Computed values

- amorphous In-Ga-Zn-O (In:Ga:Zn = 2:1:1), Zn atom (neighbours O at 1.95, 1.99 and 2.07 Å; H at 1.61 Å; nearest metal Zn at 2.79 Å; 1.61 Å from the defect) at interstitial H (charge -1; as H on metal; nearest metals Zn at 1.6 Å, In at 2.1 Å, Ga at 2.7 Å, Zn at 2.8 Å and In at 3.2 Å): r²SCAN (remark: not checked against measurements; a learned potential made the glass; usually not the lowest form at this charge; without the cell's charged background, about 0.2 eV higher per unit of positive charge; with the core hole its sign may differ) initial-state zinc 1s core-electron binding energy minus its mean value in the film without defects 0.31 eV, initial-state Zn 1s core-level binding energy shift relative to the same atom in the defect-free structure 0.21 eV
- wolfram (W) (Im-3m, No. 229), free-standing wire, 0.43 nm across and running along [110],, 4 atoms per repeat: r²SCAN N(EF) 0.700 states/(eV atom)
- Ru(PF3) adsorbate on RuAl(100), Al-terminated: rev-vdW-DF2 Bader charge on the adsorbate (net) -1.96 e, Δφ on adsorption at 1.07 nm² per adsorbate 1.45 eV, ω_max of the adsorbate (harmonic) 797 cm-1
- amorphous In-Ga-Zn-O (In:Ga:Zn = 5:1:6), O atom (bonded to 2 In, 1 Ga and 1 Zn at 2.02 to 2.22 Å), defect-free, quenched sample 1: LAK on r²SCAN geometries (remark: such values missed their lab check; a learned potential made the glass) ¹⁷O C_Q -2.06 MHz
- amorphous SiO2 surface carrying 4.1 × 10¹⁴ OH/cm², band of the symmetric C-H stretch of CH2 bonded to C and N (one mode per cell) at the reacting site after the step O-H* + O-Hf(NEtMe)3* → (O)2Hf(NEtMe)2* + HNEtMe (earlier: Hf(NEtMe)4 binds at O-H and loses NEtMe as HNEtMe), 1.5 nm² cell: GGA-PBEsol (remark: such values missed their lab check in r2SCAN+rVV10; one small patch, and a learned potential made the glass; the product may have lower forms) ω_harm 2897 cm-1
- 3-layer stack of InSe in AbbA BccB CbbC stacking, sites lettered from the bottom, anions in capitals: HSE06 on r²SCAN+rVV10 geometries (remark: not checked against measurements) share of the CBM partial charge density in layer 2 from the bottom 42 %, share of the CBM partial charge density in layer 3 from the bottom 30 %
- bare Cu(111), reaction [C5H3N]H* + RuO4 → [C5H3N]ORuO2(OH)* at a full inhibitor layer of pyridine (bound by pyridine → C5H4N* + ½ H2; 4.7 per nm²), 1.48 nm² cell, gas at 10 Pa: transition-state theory on rev-vdW-DF2//r²SCAN+rVV10 (remark: not checked against measurements; with estimated vibrations) Arrhenius activation energy for reaction from the adsorbed state (250 °C) 1.06 eV, base-10 logarithm of the unimolecular rate constant from the adsorbed state in s⁻¹ at 250 °C 3.0, log10 of the backward rate constant (s⁻¹) at 250 °C 0.2, base-10 logarithm of the reactive sticking coefficient, 250 °C 0.0
- nickel disilicide (NiSi2), open ledge with line direction [11-2] on the (111)-oriented surface, fluorite structure, unreconstructed, terrace ending in a whole Si-Ni-Si layer, one layer high, from the vicinal (021) surface with terraces 3.8 Å wide, lowest-energy edge termination in PBEsol at midway chemical potentials, whose least coordinated atom is Si with 6 neighbours, with 1 more Si atom per period than the crystal and its terraces would have: GGA-PBEsol (remark: the same calculation in r2SCAN+rVV10 missed its lab check) formation energy per step period at the center of the chemical potential range bounded by the pure elements 1157 meV, step energy per unit length at chemical potentials midway between the pure-element limits 175.2 meV/Å, formation energy per step period at the chemical potential of elemental nickel 1495 meV, formation energy per step period at the chemical potential of elemental silicon 819 meV
- amorphous In-Ga-Zn-O (In:Ga:Zn = 4:1:1), O atom (bonded to 3 In and 1 Zn; 3.51 Å from the defect) at interstitial H (charge +1; as a hydroxyl; nearest metals Zn at 2.2 Å, Zn at 2.3 Å, In at 2.7 Å, In at 2.7 Å and In at 2.8 Å): r²SCAN (remark: not checked against measurements; a learned potential made the glass; includes a lasting rearrangement of the glass; without the cell's charged background, about 0.2 eV higher per unit of positive charge; with the core hole its sign may differ) initial-state oxygen 1s core-electron binding energy minus its mean value in the film without defects 0.09 eV, initial-state O 1s core-level binding energy shift relative to the same atom in the defect-free structure 0.19 eV
- low-k OSG Si-O scission by HF2⁻(aq) with NH4⁺(aq) (cluster model Si(CH3)(OH)2-OSiH3), 3 further explicit waters, etchant at 1 mol/L, its parts already together, associative path: r²SCAN-D4/SMD//B3LYP-D4 (remark: this method missed its lab check) effective activation Gibbs energy at 25 °C (maximum rise above the lowest preceding minimum, reactants included) 60.7 kJ/mol, common logarithm of the transition-state theory (TST) rate per bond per second with 1 molar pre-associated etchant at 25 °C 2.2
- clean β-Ga2O3(010) with an adsorbed H atom, coverage 0.73 per nm²: r²SCAN+rVV10 (remark: a self-trapped state could be lower; the gap nearly closes, so it's sensitive to the cell and method; the surface is metastable, as it has a lower form) Bader charge on the adsorbate (net, positive for electron loss) 0.63 e, VL shift upon adsorption -0.44 eV, absolute Hirshfeld spin moment of the adsorbate 0.00 Bohr magnetons
- the reaction Ru(cod)(CO)3(g) + 2 CH3CH2OH(g) → Ru(s) + 2 CH3CHO(g) + 4 C2H4(g) + 3 CO(g), cod: 1,5-cyclooctadiene: r²SCAN+rVV10//rev-vdW-DF2 (remark: this method missed its lab check, putting depositions too far uphill) reaction energy (electronic) 6.08 eV, ΔrG at 200 °C, pi = 1 bar for every gas 0.72 eV, ΔrG at 300 °C, pi = 1 bar for every gas -0.27 eV, ΔrG at 400 °C, pi = 1 bar for every gas -1.24 eV
- amorphous In-Ga-Zn-O (In:Ga:Zn = 3:1:1), Zn atom (bonded to 4 O; 2.57 Å from the defect) at an O vacancy holding two H (charge +2; as one H on metal and a hydroxyl; the missing O was bonded to 3 In; nearest metals In at 1.8 Å, In at 2.5 Å, In at 2.7 Å, Zn at 3.3 Å and In at 3.5 Å): r²SCAN (remark: such values missed their lab check; a learned potential made the glass) electric quadrupole interaction constant C_Q(⁶⁷Zn) 20.4 MHz, electric field gradient asymmetry parameter 0.54
- non-crystalline Al2O3 with 7.2 surface OH groups per square nanometer, reaction [C4H12NSi]* + Ru(tmm)(CO)3 → [C4H12NSi]Ru(tmm)(CO)2* + CO (Ru(tmm)(CO)3 = tricarbonyl(trimethylenemethane)ruthenium) at a full inhibitor layer of bis(dimethylamino)dimethylsilane (bound by SiMe2(NMe2)2 + H* → SiC4H12N* + C2H7N; 1.8 per nm²), 1.11 nm² cell, gas at 10 Pa: transition-state theory on rev-vdW-DF2//r²SCAN+rVV10 (remark: not checked against measurements; an unconfirmed saddle; one patch of a glass that a learned potential made; the slab has a lower form; with estimated vibrations) Arrhenius activation energy for reaction from the adsorbed state (250 °C) 1.99 eV, base-10 logarithm of the unimolecular rate constant from the adsorbed state in s⁻¹ at 250 °C -7.2, log10 of the backward rate constant (s⁻¹) at 250 °C 6.4, base-10 logarithm of the reactive sticking coefficient, 250 °C -21.1
- one N atom replacing one O atom in amorphous In-Ga-Zn oxide (In:Ga:Zn atomic ratio 1:3:2), Fermi level at the conduction band minimum, against ½N2 and ½O2: HISS (remark: a learned potential made the glass; not checked against measurements, and a related check on crystals missed) formation energy spread (1σ) over sites at charge +1 0.42 eV, formation energy spread (1σ) over sites at charge -1 0.33 eV
- TiN(100) (clean surface), reaction MoF6 → MoF5* + F* at a full inhibitor layer of aniline (bound by aniline → C6H6N* + ½ H2; 4.5 per nm²), less one molecule per cell,, 1.78 nm² cell: rev-vdW-DF2//r²SCAN+rVV10 (remark: not checked against measurements; from a constrained structure, not a true saddle; the top may be a constrained point on the way into the layer) ΔETS (vs. separated reactants) -1.03 eV, change in transition-state energy on inhibition, inhibited minus uninhibited, most favourable site on each surface 2.59 eV
- the gas-phase ion-pair formation e⁻ + SF4Br → SF4⁺ + Br⁻ + e⁻: B2GP-PLYP-D3(BJ)//ωB97X-D3(BJ) (remark: not checked against measurements; a species has a lower, rearranged form; the neutral has a lower form) 0 K thermochemical limit for the reaction 7.70 eV
- RuO4 adsorbate on a distorted, bare cubic TaN(100) slab, coverage 0.65 per nm², intact: r²SCAN+rVV10 (remark: partly dissociated, with a bond stretched by over 18%; the thin slab distorts; the surface is metastable, as it has a lower form; a bond of the surface opens) Bader charge on the adsorbate (net, positive for electron loss) -3.20 e, adsorption-induced work function change 0.95 eV, absolute Hirshfeld spin moment of the adsorbate 0.71 Bohr magnetons
- vacuum-separated Hf0.5Zr0.5O2 (100) slab containing 6 cation planes and constructed from the non-centrosymmetric orthorhombic structure (space group Pca2_1), polar axis c, Hf and Zr in alternate planes, 1×2 cell, bare, doped with 1 Sr for Hf and 1 O vacancy per 51 Å² cell, dopants in the outermost cation layer at the face with the lower vacuum level before doping: r²SCAN+rVV10 (remark: not checked against measurements) E_sol vs. SrO (rock salt, consumed) and HfO2 (monoclinic, released) -0.750 eV per Sr, doping-induced shift in the vacuum-level offset (high-E_vac side minus low-E_vac side, as assigned before doping) 1.18 eV
- a-In-Zn-O (cation ratio In:Zn = 1:3), Zn atom (neighbours O at 1.85, 1.90 and 1.91 Å; nearest metal Zn at 3.04 Å; 2.46 Å from the defect) at an O vacancy (charge +2; the missing O was bonded to 2 In and 2 Zn; nearest metals In at 2.2 Å, Zn at 2.5 Å, Zn at 2.5 Å, In at 2.7 Å and In at 3.2 Å): r²SCAN (remark: such values missed their lab check; a learned potential made the glass) electric quadrupole interaction constant C_Q(⁶⁷Zn) 56.7 MHz, electric field gradient asymmetry parameter 0.19
- HfF4(100) carrying one additional HfF4 formula unit, reaction Hf* + 4 F* + SiBr4(g) → HfF3Br(g) + SiFBr3(g) at the added Hf atom (originally bonded to 6 F), 1.52 nm² cell: RPBE//r²SCAN+rVV10 (remark: r2SCAN+rVV10 missed its lab check on which materials etch) energy of the overall reaction per atom removed -0.37 eV
- Si(100)-(2×1), with one F on each dimer atom, one impact of a neutral 25 eV Ar atom, incident along the normal, aimed at a point 0.1 Å from the highest Si atom, on a line that passes 0.59 Å from F 1.5 Å above the top and 0.10 Å from Si at the top, slab at 0 K, depths below the host's highest atom, negative above it: r²SCAN molecular dynamics (remark: one trajectory, not a mean) ΔPE at 42.2 fs 5.18 eV, ΔPE at 61.6 fs 8.54 eV, ΔPE at 103.5 fs 12.53 eV, ΔPE at 146.3 fs 17.47 eV, ΔPE at 215.3 fs 15.12 eV, ΔPE at 247.4 fs 12.52 eV
- a-Ga-Zn-O (cation ratio Ga:Zn = 1:1), Zn atom (bonded to 4 O and 1 H; to 4 O without the defect; 1.88 Å from the defect) at interstitial H (charge -1; as H on metal; nearest metals Zn at 1.7 Å, Zn at 1.9 Å, Zn at 2.3 Å, Zn at 2.8 Å and Zn at 3.0 Å): LAK on r²SCAN geometries (remark: such values missed their lab check; a learned potential made the glass; usually not the lowest form at this charge; includes a lasting rearrangement of the glass) electric quadrupole interaction constant C_Q(⁶⁷Zn) -14.3 MHz
- gas-phase reaction Rh(acac) + H2O → RhH(acac)(OH), acac: acetylacetonate: ωB97X-D3(BJ) (remark: a ground state's spin is unsure) Hirshfeld atomic charge on rhodium in reactant 1 0.36 e